Compound, Symmetry, Theory, Lattice constant a [Å], Lattice constant b [Å], Length of lattice vector c [Å], Volumetric mass density [g cm⁻³], Mean NN distance [Å], Cell angle beta (conventional cell) [degrees]
Ba3MoO6, C2/m, HSE, 10.48, 6.089, 6.280, 5.992, 2.134, 123.3